Computed values

* SrTaNO2 in P4mm: PBEsol second-order elastic constant C13 107.3 GPa, second-order elastic constant C33 150.6 GPa, second-order elastic constant C44 89.82 GPa, Poisson's ratio from the Hill-averaged bulk and shear moduli 0.259, isotropic aggregate V_P 5.890 km s⁻¹, polycrystalline transverse sound velocity 3.359 km s⁻¹
* Sc₄Ru₃Pd in I4/mmm: PET-MAD-S 1.6 (machine-learned potential) bulk modulus B 123 GPa
* Sr2AlNbO6 in Fm-3m, +2.25% biaxial strain in the (111) plane: PBEsol E(ε) − E(0) 13.48 meV/atom, average of the two in-plane principal stresses (tension taken as positive) 7.947 GPa
* SeS in P1: LDA m_e* 0.78 m_0
* Rb2PbTe2 in Ibam: LDA calculated bandgap energy 1.37 eV
* YTiVIr₂ in I4̄m2: TM mean atomic volume 18.4 Å3/atom
* EuMg₅ in P6/mmm: HSE12s total magnetic moment per atom 1.21 μB/atom
* NpCo₂ in Fd3̄m, +1.5% biaxial strain parallel to (001): LDA DOS within ~0.2 eV of E_F 1.965 states/eV per atom, near-E_F spin polarization 47.59 %, max. atomic spin moment m_s 1.865 μB; vs observed: unstrained NpCo2 (cubic Laves phase (MgCu2 type), Fd-3m): ordered moment 0.5 μB (for Np, neutron diffraction or Mössbauer)
* CoPd₂Ni₄ in R3m: EAM (force field) (remark: without LO-TO splitting) highest optical phonon frequency at Γ 298 cm^-1
* Fe2Pt3Ni2 in Cm: LDA DOS within ~0.2 eV of E_F 1.145 states/eV per atom, near-E_F spin polarization -36.76 %, max. atomic spin moment m_s 2.766 μB
* V₂TaGe₆ in C222: MACE-MPA-0 (machine-learned potential) bulk modulus B 170 GPa
* monoclinic Ga₂S₃ in Cc: GLLB-SC calculated lowest direct bandgap 3.414 eV; vs observed: band gap 2.8 eV
* CsRb₃Cu₂Sn₂ in Pm, +1% biaxial strain parallel to (010): HSE03 calculated bandgap energy 0.00 eV
* Sr₂NiO₂Br₂ in I4/mmm, ferromagnetic: HSE06+D3(BJ) (remark: doubtful: the run may have ended in a false, metastable or unconverged electronic or spin state) max. atomic spin moment m_s 0.002 μB
* FeCu₁₂In₃ in P4/mmm: MACE-MPA-0 (machine-learned potential) formation energy per atom 0.07 eV atom⁻¹
* Os₂Co₃Ge in P3̄m1: SCAN (remark: doubtful) formation energy per atom 0.23 eV atom⁻¹